Simulation summary

VWS3Se (P3m1, #156) / rVV10 / bulk elastic modulus: 54 GPa